Computed values

[G0W0@ωB97X-D3(BJ)//ωB97X-D3(BJ)] gaseous AlH3(OMe2), name: (dimethyl ether)trihydridoaluminium (remark: not checked against measurements): ionisation energy of occupied level 8, counted from the highest, degenerate levels grouped = 17.8 eV, ionisation energy of occupied level 9, counted from the highest, degenerate levels grouped = 18.4 eV, ionisation energy of occupied level 10, counted from the highest, degenerate levels grouped = 22.8 eV, ionisation energy of occupied level 11, counted from the highest, degenerate levels grouped = 24.9 eV, ionisation energy of occupied level 12, counted from the highest, degenerate levels grouped = 33.9 eV
[transition-state theory with Eckart tunneling on PW6B95-D3(BJ)//ωB97X-D3(BJ)] gas-phase oxidative-addition pathway from RhH(PF3)3 + Si2H6 to RhH(SiH3)2(PF3)3 (remark: the same calculation in ωB97M-V missed its lab check on rates; overstated, as the saddle lies below the reactants; may be far slower at low pressure): log10(k∞/cm³ molecule⁻¹ s⁻¹) at 100 °C = -14.6, log10(k∞/cm³ molecule⁻¹ s⁻¹) at 200 °C = -14.7, log10(k∞/cm³ molecule⁻¹ s⁻¹) at 300 °C = -14.8, log10(k∞/cm³ molecule⁻¹ s⁻¹) at 400 °C = -14.8
[PBEsol on HSE06 geometries] wurtzite gallium nitride, Zn_Ga-Fe_Ga associate, charge -1, spin 5/2, about Cs symmetry, nucleus: N with 2 Ga at 1.91 Å, 1 Fe at 1.92 Å and 1 Zn at 2.03 Å, 1.92 Å from the atom with the most spin (remark: the sign means little, as η is near 1): ¹⁴N NQCC = 0.67 MHz
[r2SCAN-D4//ωB97X-D3(BJ)] the product complex of the gas-phase ligand exchange TaI5 + Al(N(CH3)2)3 → Ta(N(CH3)2)I4 + Al(N(CH3)2)2I, singlet (remark: not checked against measurements): enthalpy relative to the separated reactants at 298 K = -124.7 kJ mol⁻¹